Simulation summary

DFT (PBEsol) run on intermetallic Sc2VZn [P4/mmm] (remark: not the ground state; doubtful) finished: computed band gap = 0.00 eV
rMS-RPBEl run on YScPt [P4/nmm] finished: density of electronic states g(E) within roughly 0.2 eV on either side of the Fermi level = 1.700 states/eV per atom
HSE06 hybrid DFT run on Ga4AlBN6 [R3], at 2 GPa finished: computed minimum vertical band gap = 4.170 eV
DFT (PBEsol) run on strontium silver platinum germanide SrAg2PtGe [I4mm] finished: elastic tensor component C33 = 138.3 GPa, elastic tensor component C44 = 35.08 GPa, directionally averaged bare plasma frequency = 4.866 eV, ab-plane unscreened plasma frequency = 4.581 eV, ħω_p,c = 5.391 eV, direction-averaged ρλ = 14.08 10⁻¹⁶ Ω m²
r2SCAN meta-GGA run on PbGe3Si [Imm2], +3% uniaxial strain along [010], other dimensions held finished: density of electronic states g(E) within roughly 0.2 eV on either side of the Fermi level = 0.076 states/eV per atom, E_strain = 7.246 meV atom⁻¹, σ_uniaxial (tensile > 0) = 2.970 GPa
r2SCAN meta-GGA run on Sr2AlNbO6 [Fm-3m], +0.8% uniaxial strain along [110] finished: E_strain = 0.691 meV atom⁻¹, σ_uniaxial (tensile > 0) = 2.333 GPa
PET-MAD-S 1.6 (machine-learned potential) run on strontium zinc fluoride SrZn2F6 [P-31m] finished: bulk modulus K = 74 GPa
DFT (PBEsol) run on lanthanum tungsten nitride La2WN4 [Fddd] finished: electron effective mass m* = 0.41 m_0
optPBE-vdW run on BaAuIn3 [I4mm], -2% biaxial strain in the (110) plane finished: atomic volume = 28.5 Å³ per atom
DFT (PBEsol) run on cadmium selenide CdSe [R3m] finished: formation energy = -0.57 eV atom⁻¹; vs experimental value: CdSe (P63mc): formation enthalpy -144.8 kJ/mol
r2SCAN meta-GGA run on Sc4As3Se [Cmmm] (remark: without LO-TO splitting) finished: ω_max(Γ) = 274 cm-1
SevenNet-l3i5 (machine-learned potential) run on intermetallic Lu3RhNi2 [P4/mmm], on the lattice of Sc3RhNi2 finished: min. optical phonon freq. at Γ (imag. as negative) = 56.76 cm-1